Computed values

compound, symmetry, case, method, remark, me* [m_e]
YNbO4, "P2/c, #13", -, DFT (PBEsol), -, 1.79
In2Sc3AlN6, "Cm, #8", -, DFT (PBEsol), doubtful, 0.51
BiSbTe2Se, "R3m, #160", -, PBE+D3(BJ), doubtful: the gap is so narrow that the bands may be inverted, 0.12
Au2SbAsO8, "C2, #5", -, DFT (PBE), doubtful, 3.49
Sc2Zn2InGaO8, Cm, -, DFT (r2SCAN), -, 0.29
Sn3Se5S, R3, -, PBE+D3(BJ), -, 0.28
Cd3Ga2SnO8, "Cm, #8", -, DFT (PBE), -, 0.13
NaKHCl, "I-4m2, #119", -, RPBE, -, 0.91
ordered InTe0.5Se0.5, "Cm, #8", "isolated sheet, 2 monolayers", rev-vdW-DF2, -, 0.13
CdMg3Zn2O6, "P1, #1", -, PBE+D3, -, 0.26
α-GeSe, "Pnma, #62", "isolated sheet, 3 monolayers", DFT (LDA), doubtful, 0.16
Ti3VO8, "Cm, #8", -, DFT (r2SCAN), doubtful, 5.16
InSe, "R3m, #160", "isolated sheet, 3 monolayers", PBEsol+D3, -, 0.13
1T-SnSe2, "P-3m1, #164", "isolated sheet, 2 monolayers", DFT (LDA), -, 0.29
ordered Sc0.4In0.4Al0.1Ga0.1N, "Pm, #6", -, DFT (r2SCAN), doubtful, 0.55
ordered InAl0.5Ga0.5O3, "R3, #146", -, revPBE+D3(BJ), -, 0.23
brucite (MgH2O2), -, "isolated sheet, 5 monolayers", optB86b-vdW, -, 0.89
ordered PbS0.5Se0.5, "P3m1, #156", -, DFT (PBEsol), -, 0.27
defect stannite ZnIn2Se4, I-42m, -, PBE+D3(BJ), -, 0.10
Sb2SeS2, "Pnma, #62", -, PBE+D3(BJ), -, 0.38
Hf2Zr2S4TeSe3, P1, -, DFT (LDA), -, 0.98
RbYCdAs2, "Cmc2_1, #36", -, PBE+rVV10L, doubtful, 0.34
HfGeO4, "P2/c, #13", -, PW91, -, 0.53
ordered Ga0.375Al0.625Sb0.375As0.625, "Cm, #8", -, TPSS, -, 0.06